Computed values

tetragonal HfO6Pb2Ti (P4mm), (001) in-plane biaxial strain of -1% | DFT (PBEsol) | reciprocal of the direction-averaged inverse hole effective mass 0.497 mₑ | ΔE vs. the undeformed cell 2.020 meV/atom | mean in-plane normal stress in the tension-positive convention -2.313 GPa
monoclinic Hf2Si4TiZr (Pm), (001) in-plane biaxial strain of +3% | DFT (r2SCAN) | unit-cell parameter a 5.355 Å | b lattice parameter 3.852 Å | lattice parameter c 6.667 Å | density ρ 7.346 g/cm3 | mean nearest-neighbour (NN) spacing 2.597 Å | minimum first-shell coordination distance d_min of Ti 2.646 Å
tetragonal ILiO4 (I41/a) | PBEsol+D3 | E_form -0.63 eV per atom
tetragonal FeO6Sr2Ta (P4/mmm), [100] axis strained uniaxially by +0.5% | DFT (r2SCAN) | average DOS within approximately ±0.2 eV of the Fermi level 0.142 states/eV per atom | near-E_F spin polarization -66.92 % | largest local spin magnetic moment μ_spin 3.997 Bohr magnetons | ΔE vs. the undeformed cell 0.254 meV/atom | axial stress under uniaxial loading (tensile positive) 1.535 GPa